Simulation summary

| Formula | System | Method | Remark | Binding energy (positive if bound) relative to interstitial H 4.3 Å into the amorphous Si3N4 (Fermi level at the VBM of Si) [eV] | Binding energy (positive if bound) relative to interstitial H 4.3 Å into the amorphous Si3N4 (Fermi level at mid-gap of Si) [eV] | Binding energy (positive if bound) relative to interstitial H 4.3 Å into the amorphous Si3N4 (Fermi level at the CBM of Si) [eV] |
|---|---|---|---|---|---|---|
| dangling bond on nitrogen bridging two silicon atoms, with hydrogen introduced, near the interface of a Si<sub>3</sub>N<sub>4</sub> film on (001)-oriented Si | Si side of interface 2, d = 0.1 Å | HSE | one site in one model; a lower structure may be missing; this method missed its lab check | 1.45 | 1.56 | 1.39 |